DFT results

CdCa3O4 (Pm-3m)
functional: vdW-DF3-opt1
bulk modulus B_0: 123 GPa

YNiSe (Amm2)
functional: GGA-PBEsol
bulk modulus B_0: 116 GPa

CuMoHf2 (Fm-3m)
functional: r²SCAN
bulk modulus B_0: 157 GPa

AlScYN3 (C2/m)
functional: GGA-PBEsol
bulk modulus B_0: 195 GPa